Computed values

compound & case & method & remark & result \\
\hline
CH2CHO* dissociation to CHCHO* + H* at the (321) surface of molybdenum & - & harmonic transition-state theory on r2SCAN+rVV10//rev-vdW-DF2 & the same calculation in rev-vdW-DF2 missed its lab check on barriers & decadic logarithm of the forward rate coefficient in s⁻¹ at 200 °C 8.9; decadic logarithm of the forward rate coefficient in s⁻¹ at 300 °C 9.6; decadic logarithm of the forward rate coefficient in s⁻¹ at 400 °C 10.2; lg(k_rev/s⁻¹) at 300 °C, site-normalised, unit coverages 3.8 \\
Ru(C2H5)Cl(CO)3* dissociation to Ru(C2H4)Cl(CO)3* + H* at the (0001) surface of ruthenium & - & harmonic transition-state theory on RPBE//rev-vdW-DF2 & a ligand is bound by another atom than usual; further bonds break past the saddle & decadic logarithm of the forward rate coefficient in s⁻¹ at 200 °C -0.2; decadic logarithm of the forward rate coefficient in s⁻¹ at 300 °C 2.1; decadic logarithm of the forward rate coefficient in s⁻¹ at 400 °C 3.7; lg(k_rev/s⁻¹) at 300 °C, site-normalised, unit coverages -0.7 \\
CH2CCHCCH* → CH2CCHCC* + H* on Al/Rh-terminated RhAl(110) & - & harmonic transition-state theory on rev-vdW-DF2 & this method missed its lab check on barriers & decadic logarithm of the forward rate coefficient in s⁻¹ at 200 °C 2.1; decadic logarithm of the forward rate coefficient in s⁻¹ at 300 °C 4.1; decadic logarithm of the forward rate coefficient in s⁻¹ at 400 °C 5.5; lg(k_rev/s⁻¹) at 300 °C, site-normalised, unit coverages 7.2; log10 of the reactive sticking coefficient at 300 °C 0.0 \\
the reaction Ti(N(CH3)2)2Cl2* + H* → Ti(N(CH3)2)Cl2* + HN(CH3)2* on Si-terminated C54-TiSi2(111) & - & harmonic transition-state theory on optB88-vdW//rev-vdW-DF2 & the same calculation in rev-vdW-DF2 missed its lab check on barriers & log10 of the site-normalized forward rate constant in s⁻¹ at unit coverages, 200 °C 0.6; log10 of the site-normalized forward rate constant in s⁻¹ at unit coverages, 300 °C 3.0; log10 of the site-normalized forward rate constant in s⁻¹ at unit coverages, 400 °C 4.6; lg(k_rev/s⁻¹) at 300 °C, site-normalised, unit coverages 4.0 \\
CH2N* dissociation to CH2* + N* at the (111) surface of rhodium & - & harmonic transition-state theory on rev-vdW-DF2 & this method missed its lab check on barriers & decadic logarithm of the forward rate coefficient in s⁻¹ at 200 °C -2.1; decadic logarithm of the forward rate coefficient in s⁻¹ at 300 °C 0.6; decadic logarithm of the forward rate coefficient in s⁻¹ at 400 °C 2.6; lg(k_rev/s⁻¹) at 300 °C, site-normalised, unit coverages -0.5 \\
surface reaction Mo(PF3)6_ads → Mo(PF3)5_ads + PF3_ads on Mo3Si(110), Si termination & - & harmonic transition-state theory on rev-vdW-DF2 & this method missed its lab check on barriers & decadic logarithm of the forward rate coefficient in s⁻¹ at 200 °C -0.6; decadic logarithm of the forward rate coefficient in s⁻¹ at 300 °C 1.9; decadic logarithm of the forward rate coefficient in s⁻¹ at 400 °C 3.6; log10 of the reactive sticking coefficient at 300 °C -12.7 \\
surface reaction Al(CH3CH(CH2)CH3)(Me-amd)(ads) → Al(Me-amd)(ads) + CH3CH(CH2)CH3(ads) on IrAl(110) (Al/Ir termination) & Me-amd: N,N'-dimethylacetamidinate & harmonic transition-state theory on r2SCAN+rVV10//rev-vdW-DF2 & the same calculation in rev-vdW-DF2 missed its lab check on barriers & decadic logarithm of the forward rate coefficient in s⁻¹ at 200 °C 5.1; decadic logarithm of the forward rate coefficient in s⁻¹ at 300 °C 6.6; decadic logarithm of the forward rate coefficient in s⁻¹ at 400 °C 7.7; lg(k_rev/s⁻¹) at 300 °C, site-normalised, unit coverages 3.3 \\
reaction Al(C2H5)(EtCp)* → Al(EtCp)* + C2H5* on Al-terminated RuAl(100) & - & harmonic transition-state theory on optB88-vdW//rev-vdW-DF2 & the same calculation in rev-vdW-DF2 missed its lab check on barriers & decadic logarithm of the forward rate coefficient in s⁻¹ at 200 °C 7.4; decadic logarithm of the forward rate coefficient in s⁻¹ at 300 °C 8.6; decadic logarithm of the forward rate coefficient in s⁻¹ at 400 °C 9.5; lg(k_rev/s⁻¹) at 300 °C, site-normalised, unit coverages 10.8 \\
dissociation of adsorbed SiCH2CHCH2 into adsorbed CH2CHCH2 and Si on Ni/Si-terminated NiSi(111) & - & harmonic transition-state theory on RPBE//rev-vdW-DF2 & a pose that displaces a surface atom is lower & decadic logarithm of the forward rate coefficient in s⁻¹ at 200 °C 13.0; decadic logarithm of the forward rate coefficient in s⁻¹ at 300 °C 13.1; decadic logarithm of the forward rate coefficient in s⁻¹ at 400 °C 13.1 \\
CH3OH(ads) → CH3O(ads) + H(ads) on Al-terminated Al3Ti(110) & - & harmonic transition-state theory on RPBE//rev-vdW-DF2 & - & decadic logarithm of the forward rate coefficient in s⁻¹ at 200 °C 7.9; decadic logarithm of the forward rate coefficient in s⁻¹ at 300 °C 8.8; decadic logarithm of the forward rate coefficient in s⁻¹ at 400 °C 9.4; lg(k_rev/s⁻¹) at 300 °C, site-normalised, unit coverages 2.6; log10 of the reactive sticking coefficient at 300 °C -5.5 \\
elementary step IrH(CO)* + * → IrH* + CO* on Ir(111) & - & harmonic transition-state theory on RPBE//rev-vdW-DF2 & - & decadic logarithm of the forward rate coefficient in s⁻¹ at 200 °C 7.1; decadic logarithm of the forward rate coefficient in s⁻¹ at 300 °C 8.1; decadic logarithm of the forward rate coefficient in s⁻¹ at 400 °C 8.7; lg(k_rev/s⁻¹) at 300 °C, site-normalised, unit coverages 10.2 \\
the reaction MoF* → Mo* + F* on Mo/N-terminated β-Mo2N(001) & - & harmonic transition-state theory on r2SCAN+rVV10//rev-vdW-DF2 & the same calculation in rev-vdW-DF2 missed its lab check on barriers & decadic logarithm of the forward rate coefficient in s⁻¹ at 200 °C 1.0; decadic logarithm of the forward rate coefficient in s⁻¹ at 300 °C 3.0; decadic logarithm of the forward rate coefficient in s⁻¹ at 400 °C 4.4; lg(k_rev/s⁻¹) at 300 °C, site-normalised, unit coverages 9.7 \\
SiF2* → SiF* + F* step on ruthenium/silicon-terminated CsCl-type RuSi(110) & - & harmonic transition-state theory on rev-vdW-DF2 & this method missed its lab check on barriers; no saddle, and the path may rise further & decadic logarithm of the forward rate coefficient in s⁻¹ at 200 °C 3.5; decadic logarithm of the forward rate coefficient in s⁻¹ at 300 °C 5.1; decadic logarithm of the forward rate coefficient in s⁻¹ at 400 °C 6.2; lg(k_rev/s⁻¹) at 300 °C, site-normalised, unit coverages 11.7; log10 of the reactive sticking coefficient at 300 °C 0.0 \\
surface reaction Nb(CH3)Cl_ads → NbCl_ads + CH3_ads on NbSi2(10-12), Si termination & - & harmonic transition-state theory on optB88-vdW//rev-vdW-DF2 & the same calculation in rev-vdW-DF2 missed its lab check on barriers & decadic logarithm of the forward rate coefficient in s⁻¹ at 200 °C 7.6; decadic logarithm of the forward rate coefficient in s⁻¹ at 300 °C 8.6; decadic logarithm of the forward rate coefficient in s⁻¹ at 400 °C 9.3; lg(k_rev/s⁻¹) at 300 °C, site-normalised, unit coverages 3.7 \\
the reaction NiCp(NO)* → Ni(Cp)* + NO* on Ni-terminated δ-Ni2Si(100) (axes b < a < c) & - & harmonic transition-state theory on optB88-vdW//rev-vdW-DF2 & the same calculation in rev-vdW-DF2 missed its lab check on barriers & decadic logarithm of the forward rate coefficient in s⁻¹ at 200 °C 7.7; decadic logarithm of the forward rate coefficient in s⁻¹ at 300 °C 8.8; decadic logarithm of the forward rate coefficient in s⁻¹ at 400 °C 9.6; lg(k_rev/s⁻¹) at 300 °C, site-normalised, unit coverages 7.9; log10 of the reactive sticking coefficient at 300 °C 0.0 \\
the reaction CHCC* → CHC* + C* on Si-terminated PtSi(011) (axes b < a < c) & - & harmonic transition-state theory on RPBE//rev-vdW-DF2 & the surface itself rearranges & decadic logarithm of the forward rate coefficient in s⁻¹ at 200 °C -15.9; decadic logarithm of the forward rate coefficient in s⁻¹ at 300 °C -10.9; decadic logarithm of the forward rate coefficient in s⁻¹ at 400 °C -7.5; lg(k_rev/s⁻¹) at 300 °C, site-normalised, unit coverages -0.8 \\
COH* → CO* + H* on Al/Sc-terminated Al3Sc(111) & - & harmonic transition-state theory on r2SCAN+rVV10//rev-vdW-DF2 & the same calculation in rev-vdW-DF2 missed its lab check on barriers & decadic logarithm of the forward rate coefficient in s⁻¹ at 200 °C 8.0; decadic logarithm of the forward rate coefficient in s⁻¹ at 300 °C 8.9; decadic logarithm of the forward rate coefficient in s⁻¹ at 400 °C 9.6; lg(k_rev/s⁻¹) at 300 °C, site-normalised, unit coverages -1.9 \\
AlF3* -> AlF2* + F* on γ-TiAl(110) with Al termination & - & harmonic transition-state theory on rev-vdW-DF2 & this method missed its lab check on barriers & decadic logarithm of the forward rate coefficient in s⁻¹ at 200 °C 5.8; decadic logarithm of the forward rate coefficient in s⁻¹ at 300 °C 7.1; decadic logarithm of the forward rate coefficient in s⁻¹ at 400 °C 8.0; lg(k_rev/s⁻¹) at 300 °C, site-normalised, unit coverages 10.9; log10 of the reactive sticking coefficient at 300 °C 0.0 \\
reaction of Al(CH3CH(CH2)CH3)2* with CuCl* to form Al(CH3CH(CH2)CH3)2Cl* and Cu* on aluminum-terminated θ-CuAl2(001) & - & harmonic transition-state theory on rev-vdW-DF2 & this method missed its lab check on barriers; the saddle has no imaginary mode on a rigid slab; the surface itself rearranges & log10 of the site-normalized forward rate constant in s⁻¹ at unit coverages, 200 °C 6.4; log10 of the site-normalized forward rate constant in s⁻¹ at unit coverages, 300 °C 7.4; log10 of the site-normalized forward rate constant in s⁻¹ at unit coverages, 400 °C 8.0 \\
the reaction SiH3N(C(CH3)(NCH3))(CH3)* → SiH2N(C(CH3)(NCH3))(CH3)* + H* on Si-terminated NiSi2(111) & - & harmonic transition-state theory on RPBE//rev-vdW-DF2 & it probably has a faster way to split; the reactant is unbound in this method, so this means little & decadic logarithm of the forward rate coefficient in s⁻¹ at 200 °C 11.5; decadic logarithm of the forward rate coefficient in s⁻¹ at 300 °C 11.7; decadic logarithm of the forward rate coefficient in s⁻¹ at 400 °C 11.9 \\
the reaction C2H2* + O* → CHC* + OH* on Ni(111) & - & harmonic transition-state theory on r2SCAN+rVV10//rev-vdW-DF2 & the same calculation in rev-vdW-DF2 missed its lab check on barriers & log10 of the site-normalized forward rate constant in s⁻¹ at unit coverages, 200 °C -1.0; log10 of the site-normalized forward rate constant in s⁻¹ at unit coverages, 300 °C 1.5; log10 of the site-normalized forward rate constant in s⁻¹ at unit coverages, 400 °C 3.3; lg(k_rev/s⁻¹) at 300 °C, site-normalised, unit coverages 3.9 \\
CHNH* → CH* + NH* on Si/Ti-terminated Ti5Si3(0001) & - & harmonic transition-state theory on r2SCAN+rVV10//rev-vdW-DF2 & the same calculation in rev-vdW-DF2 missed its lab check on barriers; run without spin, with rev-vdW-DF2's change with spin added; the program warned about an electronic state & decadic logarithm of the forward rate coefficient in s⁻¹ at 200 °C 3.1; decadic logarithm of the forward rate coefficient in s⁻¹ at 300 °C 4.9; decadic logarithm of the forward rate coefficient in s⁻¹ at 400 °C 6.2; lg(k_rev/s⁻¹) at 300 °C, site-normalised, unit coverages -8.2 \\
c-C5H5(a) → c-[CCHCHCHCH](a) + H(a) on W(110) & - & harmonic transition-state theory on r2SCAN+rVV10//rev-vdW-DF2 & the same calculation in rev-vdW-DF2 missed its lab check on barriers & decadic logarithm of the forward rate coefficient in s⁻¹ at 200 °C 4.9; decadic logarithm of the forward rate coefficient in s⁻¹ at 300 °C 6.5; decadic logarithm of the forward rate coefficient in s⁻¹ at 400 °C 7.5; lg(k_rev/s⁻¹) at 300 °C, site-normalised, unit coverages 1.8 \\
the reaction SiHCl* → SiCl* + H* on Co(0001) & - & harmonic transition-state theory on rev-vdW-DF2 & this method missed its lab check on barriers; the path may rise further; only an estimate, as no saddle converged; further bonds break past the saddle & decadic logarithm of the forward rate coefficient in s⁻¹ at 200 °C 9.3; decadic logarithm of the forward rate coefficient in s⁻¹ at 300 °C 10.0; decadic logarithm of the forward rate coefficient in s⁻¹ at 400 °C 10.4; lg(k_rev/s⁻¹) at 300 °C, site-normalised, unit coverages 4.7 \\
reaction Pt(acac)* → Pt(CH3C(O)CHC(CH2)O)* + H* on Pt(111) & acac: acetylacetonate & harmonic transition-state theory on RPBE//rev-vdW-DF2 & - & decadic logarithm of the forward rate coefficient in s⁻¹ at 200 °C -5.8; decadic logarithm of the forward rate coefficient in s⁻¹ at 300 °C -2.8; decadic logarithm of the forward rate coefficient in s⁻¹ at 400 °C -0.7; lg(k_rev/s⁻¹) at 300 °C, site-normalised, unit coverages 4.5 \\
TiBr2* → TiBr* + Br* on N/Ti-terminated TiN(100) & - & harmonic transition-state theory on optB88-vdW//rev-vdW-DF2 & the same calculation in rev-vdW-DF2 missed its lab check on barriers & decadic logarithm of the forward rate coefficient in s⁻¹ at 200 °C -2.2; decadic logarithm of the forward rate coefficient in s⁻¹ at 300 °C 0.5; decadic logarithm of the forward rate coefficient in s⁻¹ at 400 °C 2.3; lg(k_rev/s⁻¹) at 300 °C, site-normalised, unit coverages 11.4 \\
reaction IrCp(CO)2* → Ir(CO)2* + (Cp)* on Si-terminated IrSi(011) (axes b < a < c) & - & harmonic transition-state theory on rev-vdW-DF2 & this method missed its lab check on barriers & decadic logarithm of the forward rate coefficient in s⁻¹ at 200 °C 12.9; decadic logarithm of the forward rate coefficient in s⁻¹ at 300 °C 13.0; decadic logarithm of the forward rate coefficient in s⁻¹ at 400 °C 13.1; lg(k_rev/s⁻¹) at 300 °C, site-normalised, unit coverages 3.3; log10 of the reactive sticking coefficient at 300 °C 0.0 \\
elementary step *MoOBr4 → *MoOBr3 + *Br on tetragonal-phase MoSi2(110) with mixed Mo/Si termination & - & harmonic transition-state theory on rev-vdW-DF2 & this method missed its lab check on barriers; the barrier may be too low, as DFT didn't follow the whole path & decadic logarithm of the forward rate coefficient in s⁻¹ at 200 °C 8.6; decadic logarithm of the forward rate coefficient in s⁻¹ at 300 °C 9.3; decadic logarithm of the forward rate coefficient in s⁻¹ at 400 °C 9.8; lg(k_rev/s⁻¹) at 300 °C, site-normalised, unit coverages 3.1; log10 of the reactive sticking coefficient at 300 °C 0.0 \\
the reaction Ta((CH3)3CNH)N* → Ta((CH3)3CN)N* + H* on N-terminated ε-TaN(10-11) & - & harmonic transition-state theory on RPBE//rev-vdW-DF2 & the barrier may be too low, as DFT didn't follow the whole path & decadic logarithm of the forward rate coefficient in s⁻¹ at 200 °C 10.4; decadic logarithm of the forward rate coefficient in s⁻¹ at 300 °C 11.0; decadic logarithm of the forward rate coefficient in s⁻¹ at 400 °C 11.5; lg(k_rev/s⁻¹) at 300 °C, site-normalised, unit coverages 3.5 \\